Zr2CrAl3 [R-3m], (21-31) surface by r²SCAN → work function 3.8 eV